r²SCAN+U predicts that radium strontium neptunium oxide (Ra2SrNpO6) (space group P2_1/c, No. 14) has an average QTAIM atomic volume of Ra of 27.9 Å3, an average QTAIM atomic volume of Sr of 16.0 Å3, an average QTAIM atomic volume of Np of 13.7 Å3 and an average QTAIM atomic volume of O of 15.5 Å3.
r²SCAN+rVV10 gives UIClF (space group R3m, No. 160) an average QTAIM atomic volume of U of 20.4 Å3, an average QTAIM atomic volume of I of 44.2 Å3, an average QTAIM atomic volume of Cl of 31.0 Å3 and an average QTAIM atomic volume of F of 11.7 Å3.
r²SCAN predicts that Ba2Zn4Ga3Al (space group P-4m2) has an average QTAIM atomic volume of Ba of 26.1 Å3, an average QTAIM atomic volume of Zn of 20.4 Å3, an average QTAIM atomic volume of Ga of 22.6 Å3 and an average QTAIM atomic volume of Al of 18.3 Å3.
r²SCAN+rVV10 gives SnHBr3 (space group P2_1/c, No. 14) an average QTAIM atomic volume of Sn of 25.2 Å3, an average QTAIM atomic volume of H of 5.3 Å3 and an average QTAIM atomic volume of Br of 37.7 Å3.
r²SCAN gives intermetallic LiNbOsAl (space group F-43m, No. 216) an average QTAIM atomic volume of Li of 3.0 Å3, an average QTAIM atomic volume of Nb of 15.4 Å3, an average QTAIM atomic volume of Os of 31.6 Å3 and an average QTAIM atomic volume of Al of 8.2 Å3.
r²SCAN predicts that intermetallic Sc3Rh2IrSn3 (space group P-62m, No. 189) has an average QTAIM atomic volume of Sc of 11.1 Å3, an average QTAIM atomic volume of Rh of 24.7 Å3, an average QTAIM atomic volume of Ir of 23.1 Å3 and an average QTAIM atomic volume of Sn of 21.4 Å3.
r²SCAN predicts that Pd3Pt2Ag (space group P4/mmm) has an average QTAIM atomic volume of Pd of 14.7 Å3, an average QTAIM atomic volume of Pt of 16.3 Å3 and an average QTAIM atomic volume of Ag of 15.5 Å3.
r²SCAN gives YScIrAg (space group F-43m) an average QTAIM atomic volume of Y of 14.3 Å3, an average QTAIM atomic volume of Sc of 11.4 Å3, an average QTAIM atomic volume of Ir of 30.5 Å3 and an average QTAIM atomic volume of Ag of 23.0 Å3.
r²SCAN gives rhodium vanadium sulfide (RhV3S6) (space group P-1, No. 2) an average QTAIM atomic volume of Rh of 13.9 Å3, an average QTAIM atomic volume of V of 9.2 Å3 and an average QTAIM atomic volume of S of 20.9 Å3.
r²SCAN gives ScZr2Ni9 (space group R-3m) an average QTAIM atomic volume of Sc of 10.8 Å3, an average QTAIM atomic volume of Zr of 13.6 Å3 and an average QTAIM atomic volume of Ni of 13.2 Å3.
r²SCAN gives intermetallic Cu7Zn2Al2 (space group Imm2, No. 44) an average QTAIM atomic volume of Cu of 14.1 Å3, an average QTAIM atomic volume of Zn of 12.8 Å3 and an average QTAIM atomic volume of Al of 8.1 Å3.
r²SCAN predicts that rubidium silver calcium fluoride (RbAg3Ca4F12) (space group Im-3, No. 204) has an average QTAIM atomic volume of Rb of 23.2 Å3, an average QTAIM atomic volume of Ag of 21.4 Å3, an average QTAIM atomic volume of Ca of 11.4 Å3 and an average QTAIM atomic volume of F of 15.2 Å3.
r²SCAN gives intermetallic La2CoGaSn (space group P4/mmm, No. 123) an average QTAIM atomic volume of La of 23.8 Å3, an average QTAIM atomic volume of Co of 16.7 Å3, an average QTAIM atomic volume of Ga of 22.5 Å3 and an average QTAIM atomic volume of Sn of 40.9 Å3.
r²SCAN predicts that intermetallic La2CoGa6 (space group Fm-3m, No. 225) has an average QTAIM atomic volume of La of 21.6 Å3, an average QTAIM atomic volume of Co of 15.4 Å3 and an average QTAIM atomic volume of Ga of 19.4 Å3.
r²SCAN+rVV10 gives intermetallic Rb3In2Bi3 (space group Cmcm, No. 63) an average QTAIM atomic volume of Rb of 30.5 Å3, an average QTAIM atomic volume of In of 31.1 Å3 and an average QTAIM atomic volume of Bi of 49.9 Å3.
r²SCAN predicts that lanthanum platinum phosphide (LaPt3P) (space group P4mm, No. 99) has an average QTAIM atomic volume of La of 19.1 Å3, an average QTAIM atomic volume of Pt of 19.8 Å3 and an average QTAIM atomic volume of P of 13.3 Å3.
r²SCAN gives intermetallic Mg5Zn2Sn (space group I4/mcm, No. 140) an average QTAIM atomic volume of Mg of 8.3 Å3, an average QTAIM atomic volume of Zn of 35.7 Å3 and an average QTAIM atomic volume of Sn of 54.1 Å3.
r²SCAN gives IrPTe (space group Pbca, No. 61) an average QTAIM atomic volume of Ir of 18.5 Å3, an average QTAIM atomic volume of P of 15.8 Å3 and an average QTAIM atomic volume of Te of 22.5 Å3.
r²SCAN gives intermetallic HfPd2Au2 (space group C2/m, No. 12) an average QTAIM atomic volume of Hf of 12.5 Å3, an average QTAIM atomic volume of Pd of 16.7 Å3 and an average QTAIM atomic volume of Au of 18.9 Å3.
r²SCAN gives Cs2BiPaO6 (space group Fm-3m) an average QTAIM atomic volume of Cs of 27.0 Å3, an average QTAIM atomic volume of Bi of 13.4 Å3, an average QTAIM atomic volume of Pa of 15.5 Å3 and an average QTAIM atomic volume of O of 13.8 Å3.
r²SCAN predicts that intermetallic La2AgIn (space group Pmm2, No. 25) has an average QTAIM atomic volume of La of 25.6 Å3, an average QTAIM atomic volume of Ag of 30.3 Å3 and an average QTAIM atomic volume of In of 33.0 Å3.
r²SCAN gives bismuth zinc fluoride (Bi2ZnF11) (space group Ibam, No. 72) an average QTAIM atomic volume of Bi of 12.8 Å3, an average QTAIM atomic volume of Zn of 9.2 Å3 and an average QTAIM atomic volume of F of 14.9 Å3.
r²SCAN+rVV10 predicts that In3Bi2 (space group C2/c) has an average QTAIM atomic volume of In of 27.3 Å3 and an average QTAIM atomic volume of Bi of 35.6 Å3.
r²SCAN predicts that Tb2O2Se (space group P-3m1) has an average QTAIM atomic volume of Tb of 14.8 Å3, an average QTAIM atomic volume of O of 14.2 Å3 and an average QTAIM atomic volume of Se of 29.6 Å3.